clean RuAl(110), surface Ru atom (bonded to 6 Al and 4 Ru, and to Cl of the adsorbate; level with the adsorbate-free surface's top heavy atom; one of 4 alike) beside reacted PCl3 (split into P (on Al and Ru) and 3 × Cl (on Al and Ru)), adsorbed at a surface density of 1.00 × 10¹⁴ per cm² by r²SCAN ΔSCF on r²SCAN+rVV10 geometries (remark: its lab check passed, but had no case like this; other products may be lower) → E_B(Ru 3d5/2) − E_B(substrate Ru 3d5/2) -0.01 eV, initial-state contribution to the substrate-referenced ruthenium 3d5/2 binding-energy shift 0.06 eV, Ru 3d5/2 final-state shift vs. the substrate line -0.07 eV